1. stepped Rh(211) with one Rh atom at a depth of 4.5 Å replaced by Hf: RPBE on rescaled rev-vdW-DF2 geometries (remark: the same calculation in rev-vdW-DF2 missed its lab check on pure metals) substitutional energy of Hf at the Rh site (μ_Hf and μ_Rh from the pure solids) -2.20 eV
2. In-Zn-O in the amorphous phase (In:Zn at. ratio 1:3), Zn atom (bonded to 4 O at 1.96 to 2.00 Å), no defects, quench #4: LAK on r2SCAN geometries (remark: such values missed their lab check; a learned potential made the glass) ⁶⁷Zn quadrupolar coupling constant C_Q -13.0 MHz
3. Si, vacancy next to Li in an interstitial position, total spin moment of 3 μB in the 0 charge state and 2 μB in the -1 charge state: DD-r2SCAN (remark: the spin is unsure) (0/-) charge transition level above the VBM 0.69 eV, (0/-) charge transition level below the CBM 0.46 eV
4. In-Zn-O in the amorphous phase (In:Zn at. ratio 5:1), In atom (bonded to 5 O at 2.07 to 2.28 Å), no defects, quench #2: HSE06 on r2SCAN geometries (remark: such values missed their lab check, which had only other elements; a learned potential made the glass) ¹¹⁵In quadrupolar coupling constant C_Q 93 MHz
5. surface-bound TaCl on silicon-terminated TaSi2(10-12): r2SCAN+rVV10//rev-vdW-DF2 (remark: the same calculation in rev-vdW-DF2 missed its lab check) E_f [reference phases: Ta(s), HCl(g), H2(g)] -1.90 eV
6. In-Ga-Zn oxide (amorphous, 1:3:2 metal atomic ratio), In atom (neighbours O at 2.04, 2.10, 2.14, 2.15 and 2.23 Å; nearest metal Ga at 3.01 Å; 4.62 Å from the defect) at an O vacancy (charge +1; the missing O was bonded to 1 In and 2 Ga; nearest metals Ga at 1.8 Å, Ga at 1.8 Å, In at 2.5 Å, Ga at 3.0 Å and Zn at 3.2 Å): HSE06 on r2SCAN geometries (remark: a learned potential made the glass; this form is never the stable one in HSE06) s-like net spin within the atom's PAW radius 0.001 electrons, on-site p spin magnetisation within the PAW radius 0.001 electrons, atomic d spin population ρd within the PAW radius 0.001 electrons
7. graphite(0001) slab, one impact of a neutral 14 eV Ar atom, 45° off normal, 0 K slab, initial line of flight 1.26 and 0.43 Å from two C atoms of the top layer, depth z positive into the slab from the outermost host atom: r2SCAN molecular dynamics (remark: one trajectory, not a mean) depth of the incident particle at 46.8 fs -1.64 Å, depth of the incident particle at 59.1 fs -1.83 Å, depth of the incident particle at 71.3 fs -2.11 Å, depth of the incident particle at 83.3 fs -2.44 Å, depth of the incident particle at 95.3 fs -2.77 Å, depth of the incident particle at 107.3 fs -3.11 Å
8. In-Ga-Zn oxide (amorphous, 5:1:3 metal atomic ratio), O atom (neighbours Ga at 1.86 Å (which has 4 O), Zn at 1.99 Å (4 O), In at 2.20 Å (6 O), In at 2.22 Å (5 O); 3.96 Å from the defect) at an O vacancy holding one H (charge +1; as H on metal; the missing O was bonded to 3 In and 1 Zn; nearest metals In at 2.0 Å, In at 2.2 Å, Zn at 2.2 Å, In at 2.7 Å and In at 3.5 Å): HSE06 on r2SCAN geometries (remark: such values missed their lab check; a learned potential made the glass) nuclear quadrupole coupling constant C_Q of ¹⁷O -3.27 MHz, electric-field-gradient (EFG) asymmetry η 0.25
9. Pd substituting for one Ru atom at a depth of 4.3 Å in Al-terminated RuAl(100): BEEF-vdW on rescaled rev-vdW-DF2 geometries (remark: the same calculation in rev-vdW-DF2 missed its lab check on pure metals) substitutional energy of Pd at the Ru site (μ_Pd and μ_Ru from the pure solids) -0.83 eV
10. fluorosilicate glass (SiOF) with 7% F (modelled as Si36F8O68), reaction Si-F + H2O → Si-OH + HF of one molecule with one Si-F bond, at one 1.58 Å bond picked as typical, with the attacked Si bonded to F at 1.58, O at 1.60, O at 1.60 and O at 1.63 Å, and the leaving F to 1 Si: r2SCAN+rVV10 (remark: not checked against measurements; the glass is a bond-switching model) initial-state energy (molecule next to the bond) referenced to the free gas and the bare glass -0.51 eV
11. attack of aqueous F⁻, accompanied by NH4⁺, on SiO2 (modeled by the Si(OSiH3)2F-OSiH3 cluster) with rupture of the Si–O bond, reactants plus 3 explicit H2O, preformed etchant complex conc. 1 M, associative mechanism: ωB97M-V/SMD//B3LYP-D4 (remark: this method missed its lab check) ΔE(IM3, adduct) relative to separated reactants -34.8 kJ mol⁻¹, relative electronic energy of intermediate 4 (adduct, separated reactants = 0) -34.2 kJ mol⁻¹, ΔE_elec of TS4 (Si–O cleavage) vs. separated reactants -28.0 kJ mol⁻¹, ΔE_elec of the product complex vs. separated reactants -60.4 kJ mol⁻¹
12. V_N defect in the interface region of Si2N2O on Si(001), site in the amorphous Si2N2O film, 3.2 Å off interface 2, CN = 3 (Si): HISS (remark: one site in one model; a metastable level in HSE06; the same calculation in HSE06 missed its lab check) 0/-1 CTL with respect to the VBM of Si 1.11 eV
13. HfC [Fm-3m], H in an interstitial position, at 1 bar H2, assuming no compound formation: RPBE on rescaled r2SCAN geometries (remark: not checked against measurements) log₁₀ solubility of H (H/host atomic ratio) at 100 °C -17.6, log₁₀ solubility of H (H/host atomic ratio) at 400 °C -11.1, log₁₀ solubility of H (H/host atomic ratio) at 800 °C -8.2
14. Mo(110) (clean surface), F atom (in F3Si; bonded to Si, and to Mo of the surface; one of 2 alike) of reacted SiF4 (split into F3Si (on Mo) and F (on Mo)), areal coverage of 0.89 per square nanometer: r2SCAN ΔSCF on r2SCAN+rVV10 geometries (remark: its lab check passed, but had no case like this; other products may be lower) binding energy Eb of the fluorine 1s level with respect to the Fermi energy after calibration to one experimental line 685.82 eV
15. PbHfO3 perovskite, relaxed to zero stress, R3c symmetry, referred to the pseudocubic cell with a ≤ b ≤ c: DFT (LDA) (remark: the same calculation in PBEsol on the r2SCAN+rVV10 structure missed its lab check) electronic contribution to the permittivity along a 6.14, relative permittivity at optical frequencies for E ∥ b 6.14, clamped-ion dielectric constant in the c direction 6.14
16. Si3Ge (P-4m2) with Sn on 4.17% of the Si sites (1.5×10²¹ cm⁻³), ordered alloy, periodic array of neutral dopants, site beside 2 Si and 2 Ge, at the undoped r2SCAN lattice, site symmetry mm2, no spin-orbit coupling: TASK on r2SCAN geometries (remark: not checked against measurements) computed intrinsic band gap of the host material 0.756 eV
17. gold adatom on free-standing single-layer 1T-ZrS2: r2SCAN+rVV10 + spin-orbit coupling (remark: a shallow level, mostly set by the cell's size; depends on the cell's size; such values missed their lab check) (+/0) charge transition level above the VBM 1.28 eV, (+/0) charge transition level below the CBM 0.22 eV, vacuum-referenced (+1/0) charge transition level -5.48 eV
18. the gas-phase dissociative ionization e⁻ + PdOF → PdO⁺ + F + 2 e⁻: CCSD(T)//ωB97X-D3(BJ) (remark: not checked against measurements) thermochemical threshold at 0 K 12.71 eV
19. ion-pair production in the gas phase (e + CH3CO → CO⁺ + CH3⁻ + e), parent molecule: acetyl radical: CCSD(T)//ωB97X-D3(BJ) (remark: not checked against measurements) thermochemical threshold at 0 K 14.31 eV
20. amorphous HfO2 with 6.7 OH per 100 Å² of surface, reaction C3H9Si* + H2O → C3H10OSi + H* at a full inhibitor layer of chlorotrimethylsilane (bound by SiMe3Cl + H* → SiC3H9* + HCl; 2.5 per nm²), 1.19 nm² supercell, gas pressure 10 Pa: transition-state theory on rev-vdW-DF2//r2SCAN+rVV10 (remark: r2SCAN+rVV10 missed its lab check on layers' densities and losses; one patch of a glass that a learned potential made; with estimated vibrations) log10 of the site-normalised net rate (s⁻¹) at 150 °C, parallel reactions not considered -14.0, log10 of the site-normalised net rate (s⁻¹) at 250 °C, parallel reactions not considered -11.3, log10 of the site-normalised net rate (s⁻¹) at 350 °C, parallel reactions not considered -9.4, log10 of the site-normalised net rate (s⁻¹) at 450 °C, parallel reactions not considered -8.0
21. WSi2 [I4/mmm], Cu impurity, rich limits from the elemental reference phases or the onset of spontaneous vacancy formation, neglecting secondary compound phases: RPBE on r2SCAN geometries (remark: the same calculation in r2SCAN missed its lab check; may not be converged with the cell's size; this route is in doubt) equilibrium activation energy for diffusion by the W vacancy mechanism, relative to its most stable site (W-rich limit) 11.21 eV, equilibrium Ea for Si-vacancy-assisted diffusion from the ground-state site, W-rich 2.34 eV, equilibrium Ea for W-vacancy-assisted diffusion from the ground-state site, Si-rich 8.93 eV, equilibrium activation energy for diffusion by the Si vacancy mechanism, relative to its most stable site (Si-rich limit) 2.80 eV
22. 4-atom Ag nucleus on a substrate-free MoS2 monolayer with one S vacancy for every 16 top S sites, most stable configuration found, no reaction with the surface: DFT-PBEsol (remark: the same calculation in r2SCAN+rVV10 missed its lab check) ΔE per atom relative to bulk metal 0.98 eV, energy released per atom on forming the adsorbed cluster from free gas-phase atoms (positive if exothermic) 2.11 eV
23. In-Ga-Zn oxide (amorphous, 1:1:4 metal atomic ratio), O atom (neighbours Zn at 1.88 Å (which has 3 O), Zn at 2.11 Å (4 O), In at 2.15 Å (6 O), In at 2.21 Å (6 O); 2.75 Å from the defect) at an O vacancy holding one H (charge +1; as H on metal; the missing O was bonded to 1 Ga and 2 Zn; nearest metals Zn at 1.9 Å, Ga at 1.9 Å, Zn at 2.3 Å, Zn at 3.5 Å and In at 3.6 Å): HSE06 ΔSCF on r2SCAN geometries (remark: not checked against measurements; a learned potential made the glass; without the cell's charged background, about 0.2 eV higher per unit of positive charge) ΔEB(O 1s) with respect to the pristine-film O average 0.45 eV
24. Al3Ni2 [P-3m1], substitutional Ti on the Al site, Al 2d site: RPBE (remark: not checked against measurements) relative formation energy of Ti (most stable site = 0) under extreme Ni-rich conditions, at which a native defect forms at no energy cost 0.26 eV, relative formation energy of Ti (most stable site = 0) under extreme Al-rich conditions, at which a native defect forms at no energy cost 0.86 eV, formation energy relative to the most stable Ti site, at the midpoint of the chemical potential range 0.56 eV